DFT (r2SCAN) run on tetragonal Al3V5 (I4/mmm) finished: formation energy = -0.21 eV/atom
hybrid DFT (HSE06) run on tetragonal InPO4 (I-4), (100) surface, t_film = 7.8 Å finished: electron affinity = 4.35 eV
PET-MAD-S 1.6 (machine-learned potential) run on orthorhombic In7MgAu4 (Immm), closely spaced impurity pair finished: interaction energy of the pair (negative for attraction) = 0.130 eV
DFT-PBEsol run on Ir3CuAl4 (P4/mmm), neutral Ir vacancy (site 2 of 2), 32-atom cell, from the pure elements finished: formation energy = 1.72 eV
DFT (r2SCAN) run on orthorhombic ordered Ge0.5Si0.5O2 (Pmmm), chlorine at the oxygen position (Cl_O) (next to 3 Ge), substituted fraction x = 1/32 (remark: doubtful) finished: substitution energy = 8.35 eV
PET-OMAD-S (machine-learned potential) run on rhombohedral Ti2NbHf2C5 (R-3m), vanadium at the titanium position, substituted fraction x = 1/8 finished: substitution energy = 1.02 eV
HISS run on tetragonal InMnTi2 (P4/mmm) finished: density of states within about 0.2 eV of the Fermi level = 0.234 states/eV per atom, mean Fermi velocity = 3.465 10⁵ m/s
DFT (r2SCAN) run on NbMo2 (P-3m1) finished: formation energy = -0.11 eV/atom
rev-vdW-DF2 run on monoclinic Sn2VSe6 (C2/m), free-standing 2D crystal, layer count 2 finished: density of states within about 0.2 eV of the Fermi level = 0.387 states/eV per atom, spin polarisation near the Fermi level = 41.89 %, largest spin moment on one atom = 0.657 μB
DFT-PBEsol run on PtCu3Zn4 (Pmma), neutral Zn-on-Pt antisite, 32-atom cell finished: density of states within about 0.4 eV of the Fermi level = 0.287 states/eV per atom
DFT-PBEsol run on cubic ZnRhSc2 (Fm-3m), (110) surface, t_film = 6.9 Å finished: work function = 3.67 eV
DFT (r2SCAN) run on orthorhombic YGe (Pnma), (100) surface, t_film = 11.8 Å finished: density of states within about 0.2 eV of the Fermi level = 0.625 states/eV per atom
DFT (r2SCAN) run on tetragonal NpAs2 (P4/nmm), neutral arsenic-site vacancy (V_As) (5-fold site), 24-atom supercell finished: density of states within about 0.4 eV of the Fermi level = 0.710 states/eV per atom, spin polarisation near the Fermi level = 53.68 %, net spin moment of the cell = 25.82 μB, largest spin moment on one atom = 3.338 μB
DFT-PBEsol run on YNi4GaAl2 (R-3m) finished: volume = 14.1 Å³/atom
DFT-PBEsol run on tetragonal Pt2LaMg2 (I4/mmm), (100) surface, t_film = 4.1 Å finished: work function = 3.50 eV
HISS run on rhombohedral SnAuSb (R3), platinum at the gold position (Pt_Au) (site 1 of 3), substituted fraction x = 1/12 finished: density of states within about 0.4 eV of the Fermi level = 0.376 states/eV per atom
HISS run on tetragonal Tl2SeI4 (I4/mmm) finished: electron effective mass = 0.46 m_e
DFT (r2SCAN) run on 3R-CuLaO2, bismuth at the copper position (Bi_Cu), substituted fraction x = 1/8 finished: net spin moment of the cell = 2 μB
PBEsol+DMFT run on hexagonal WO3 (P6/mmm), Mn substituting for W, 11.1% Mn finished: largest lasting moment of a d shell in the paramagnet = 2.747 μB, largest instantaneous moment of a d shell = 3.003 μB
hybrid DFT (HSE06) run on tetragonal Sc2Y2CSb2 (I4/mmm), (100) surface, t_film = 6.7 Å finished: work function = 3.33 eV
DFT (LDA) run on cubic Cu3PS4 (P-43m) finished: density of states within about 0.4 eV of the Fermi level = 0.211 states/eV per atom
HSEsol run on rhombohedral CrAg2Br6 (R-3), free-standing 2D crystal, layer count 2 (remark: doubtful: the run may have ended in a false, metastable or unconverged electronic or spin state) finished: largest spin moment on one atom = 3.074 μB
DFT-PBEsol run on tetragonal NiPdLaSb2 (P4/nmm), (100) surface, t_film = 9.1 Å finished: computed band gap = 0.00 eV
PET-OMat-S+D3(BJ) (machine-learned potential) run on monoclinic BaLiPO4, arsenic at the phosphorus position (As_P), substituted fraction x = 1/6 finished: substitution energy = 4.31 eV